DFT results

AuIr₂Si₄ in R3̄m, no. 166, 193Ir Mössbauer spectrum / DFT (r2SCAN) / isomer shift against Ir metal (Ir): 1.09 mm/s
C₁₈H₂₀B₂F₆MnN₁₂Sb in P1̄, no. 2, 121Sb Mössbauer spectrum / r²SCAN+rVV10 / isomer shift against InSb (Sb): 9.91 mm/s / quadrupole coupling (Sb): -0.19 mm/s / field gradient Vzz (Sb): 0.44 ×10²¹ V/m² / field gradient's asymmetry (Sb): 0.93